Computed values

At the LDA level, ordered Ba0.25Ca0.75S in P4/mmm, tetragonal shows a calculated lowest direct band-gap energy E_dir of 1.771 eV.
At the evGW0@r²SCAN level, SrHfN2 in P4/nmm, tetragonal shows a calculated lowest direct band-gap energy E_dir of 2.753 eV.
At the r²SCAN+rVV10 level, Pb2AlTaO6 in Fm-3m, cubic shows a calculated lowest direct band-gap energy E_dir of 3.164 eV.
At the HSE level, silver(I) telluride in Cmcm, orthorhombic shows a calculated lowest direct band-gap energy E_dir of 1.229 eV.
At the LDA level, Cu2CdHfSe2Te2 in Fmm2, orthorhombic (-0.5% biaxial strain parallel to (001)) shows a calculated lowest direct band-gap energy E_dir of 0.790 eV.
According to DD-RSH-CAM, ordered Ca0.75Sr0.25O in Cmmm, orthorhombic has a calculated lowest direct band-gap energy E_dir of 6.666 eV.
At the DSH level, Ca3SeC3 in Cmmm, orthorhombic (uniaxial strain ε = +1.5% along [010]) shows a calculated lowest direct band-gap energy E_dir of 1.521 eV.
According to GW (G0W0@HSE06), PdPbF6 in R-3, rhombohedral (-2% biaxial strain parallel to (0001)) has a calculated lowest direct band-gap energy E_dir of 5.580 eV.
According to DD-PBE0, ScRbO2 in R-3m has a calculated lowest direct band-gap energy E_dir of 3.164 eV.
At the WC level, Cs2LiInCl6 in Fm-3m, cubic (at a pressure of 1 GPa) shows a calculated lowest direct band-gap energy E_dir of 2.838 eV.
According to HSE, Na2SiSeO6 in R3, rhombohedral (+2.25% biaxial strain parallel to (11-20)) has a calculated lowest direct band-gap energy E_dir of 5.029 eV, a strain energy per atom of 6.457 meV atom⁻¹ and a direction-averaged in-plane stress σip (positive for tension) of 4.531 GPa.
According to LDA, Li5PSe in P4/mmm, tetragonal (with the lattice vectors of Li5PS) has a calculated lowest direct band-gap energy E_dir of 1.969 eV.
According to GW (G0W0@PBEsol), BaMgSe2 in Cmcm has a calculated lowest direct band-gap energy E_dir of 3.297 eV.
According to GAM, ordered Ba2SiSe0.5S3.5 in P1, triclinic has a calculated lowest direct band-gap energy E_dir of 3.054 eV.
At the M11 level, SrCa2O3 in P-3m1, trigonal (at a pressure of 4 GPa) shows a calculated lowest direct band-gap energy E_dir of 10.57 eV.
At the TPSSh level, ordered ZnSnS1.5Se0.5 in R3m, rhombohedral shows a calculated lowest direct band-gap energy E_dir of 0.917 eV.